[PBE] Ca2CoPd2As4 (space group I4/mmm): E_f = -0.7 eV/atom